rev-vdW-DF2 run on Ti(CH3CH(CH2)CH3)F3 adsorbed on Al-terminated γ-TiAl(110) finished: d_max(Ti-F) within the adsorbate = 2.05 Å